Computed values

Crystal	Space group	System	Functional	Remark	Isotropic ⁵⁵Mn hyperfine coupling a [MHz]	Axial ⁵⁵Mn hyperfine coupling b (A∥ = a + 2b) [MHz]
wurtzite GaN	P63mc	Mn on Ga's site next to interstitial H, charge +1, spin 2, about Cs symmetry, nucleus: Mn with 4 N at 1.89 to 2.43 Å, 1 H at 1.94 Å and 2 Ga at 2.72 Å, part of the defect and with the most spin	DD-PBE0 on HSE06 geometries	transition-metal guests' couplings missed their lab check; the orbital term is left out, and may be large	30.7	21.4